Calculated properties

r2SCAN-D4//ωB97X-D3(BJ) gives gaseous Ni(CO)2(NCMe) (name: (acetonitrile)dicarbonylnickel) (remark: not checked against measurements; the double hybrid and the other functionals disagree) an IE_v of 8.54 eV and an adiabatic IP (cation undergoes rearrangement) of 7.22 eV.

r2SCAN-D4//ωB97X-D3(BJ) gives gaseous Cr(CO)5(CNMe) (name: pentacarbonyl(methyl isocyanide)chromium) (remark: the double hybrid and the other functionals disagree) an IE_v of 7.86 eV.

r2SCAN-D4//ωB97X-D3(BJ) predicts that gaseous Hf(OMe)4(thf) (name: tetramethoxo(tetrahydrofuran)hafnium) (remark: not checked against measurements) has an IE_v of 8.14 eV and an adiabatic IP of 7.70 eV.

CCSD(T)//ωB97X-D3(BJ) predicts that gaseous Ti(NH2)3(NMe2) (name: triamido(dimethylamido)titanium) (remark: not checked against measurements) has an IE_v of 8.26 eV, an adiabatic IP of 7.29 eV, an EA (adiabatic) of 0.13 eV and a first VDE of the corresponding monoanion of 0.69 eV.

PBE0-D3(BJ)//ωB97X-D3(BJ) predicts that gaseous TiCl4(py) (name: tetrachloro(pyridine)titanium) (remark: not checked against measurements) has an IE_v of 9.82 eV, an adiabatic IP of 9.18 eV, a vertical first electron affinity of 2.04 eV, an EA (adiabatic) of 2.52 eV and a first VDE of the corresponding monoanion of 2.89 eV.

B2GP-PLYP-D3(BJ)//ωB97X-D3(BJ) gives gaseous Mo(vtms)(CO)5 (name: pentacarbonyl(vinyltrimethylsilane)molybdenum) (remark: not checked against measurements) an IE_v of 8.04 eV, an adiabatic IP of 7.82 eV, an AEA (anion consists of loosely bound fragments) of 0.81 eV and a vertical photodetachment energy of the anion (loosely associated fragments) of 2.06 eV.

CCSD(T)//ωB97X-D3(BJ) predicts that gaseous La(OMe)3 (name: trimethoxolanthanum) (remark: not checked against measurements) has an IE_v of 9.37 eV, an adiabatic IP of 8.37 eV, a vertical first electron affinity of 0.36 eV, an EA (adiabatic) of 0.45 eV and a first VDE of the corresponding monoanion of 0.60 eV.

ωB97M-V//ωB97X-D3(BJ) predicts that gaseous La(vinyl)3 (name: trivinyllanthanum) (remark: not checked against measurements) has an IE_v of 8.45 eV, an adiabatic IP (cation undergoes rearrangement) of 4.70 eV, a vertical first electron affinity of 0.17 eV, an EA (adiabatic) of 0.31 eV and a first VDE of the corresponding monoanion of 0.45 eV.

r2SCAN-D4//ωB97X-D3(BJ) predicts that gaseous Y(NMe2)3 (name: tris(dimethylamido)yttrium) (remark: not checked against measurements) has an IE_v of 6.48 eV, an adiabatic IP of 6.51 eV, a vertical first electron affinity of 0.30 eV, an EA (adiabatic) of 0.57 eV and a first VDE of the corresponding monoanion of 0.69 eV.

PBE0-D3(BJ)//ωB97X-D3(BJ) predicts that gaseous LaCl2(OtBu) (name: (tert-butoxo)dichlorolanthanum) (remark: not checked against measurements) has an IE_v of 9.49 eV, an adiabatic IP of 8.86 eV, a vertical first electron affinity of 1.00 eV, an EA (adiabatic) of 1.05 eV and a first VDE of the corresponding monoanion of 1.21 eV.

CCSD(T)//ωB97X-D3(BJ) gives gaseous Y(EtCp) (name: (ethylcyclopentadienyl)yttrium) (remark: not checked against measurements; a ground state's spin is unsure) an IE_v of 5.63 eV, an adiabatic IP (cation undergoes rearrangement) of 5.50 eV, a vertical first electron affinity of 0.31 eV and an EA (adiabatic) of 0.38 eV.

r2SCAN-D4//ωB97X-D3(BJ) gives gaseous Ti(vinyl)(NMe2)3 (name: tris(dimethylamido)(vinyl)titanium) (remark: not checked against measurements) an IE_v of 7.22 eV, an adiabatic IP (cation undergoes rearrangement) of 6.77 eV, an EA (adiabatic) of 0.32 eV and a first VDE of the corresponding monoanion of 0.77 eV.

B2GP-PLYP-D3(BJ)//ωB97X-D3(BJ) predicts that gaseous Te(NH2)(NEt2) (name: amido(diethylamido)tellurium) (remark: not checked against measurements) has an IE_v of 7.85 eV, an EA (adiabatic) of 0.35 eV and a first VDE of the corresponding monoanion of 1.56 eV.

r2SCAN-D4//ωB97X-D3(BJ) predicts that gaseous NbCl4(OiPr) (name: tetrachloro(isopropoxo)niobium) (remark: not checked against measurements) has an IE_v of 9.98 eV, a vertical first electron affinity of 1.49 eV, an EA (adiabatic) of 2.48 eV and a first VDE of the corresponding monoanion of 2.65 eV.

CCSD(T)//ωB97X-D3(BJ) gives gaseous SnCl4(OH2) (name: aquatetrachlorotin) (remark: not checked against measurements) an IE_v of 11.43 eV, an adiabatic IP of 10.37 eV, a vertical first electron affinity of 1.08 eV, an AEA (anion consists of loosely bound fragments) of 2.44 eV and a vertical photodetachment energy of the anion (loosely associated fragments) of 3.99 eV.